Simulation summary

According to r2SCAN meta-GGA, HgGa4P4Se in R3m (+1.5% biaxial strain in the (0001) plane, other dimensions held) has an energy relative to the unstrained cell of 5.543 meV/atom and a mean in-plane stress, positive in tension of 2.626 GPa.
At the vdW-DF-C09 level, rhombohedral SrMnF6 in R-3m (remark: doubtful: it includes the strain energy of another functional's geometry) shows a formation energy of -3.24 eV per atom.